Q: What does HSE06@PBE give for Rb3GaO3 in C2/m (on the lattice of K3GaO3)?
A: The calculated minimum vertical band gap is 4.703 eV.

Task: estimate the PBE result for PrNi2Sb2 in I4/mmm, #139 (remark: not the ground state; doubtful).
Answer: net magnetization 0.47 μB/atom

Task: estimate the PBE result for HfNbCN in R3m, #160 (+1.5% uniaxial strain along [1-100]).
Answer: density of electronic states g(E) within roughly 0.2 eV on either side of the Fermi level 0.344 states/eV per atom, average electron speed at the Fermi level 6.506 10⁵ m/s, energy difference ΔE with respect to the unstrained lattice 3.441 meV atom⁻¹ and tension-positive uniaxial stress 6.205 GPa

Q: What does r2SCAN give for Al in Fm-3m (remark: doubtful)?
A: The average electron speed at the Fermi level is 15.26 10⁵ m/s.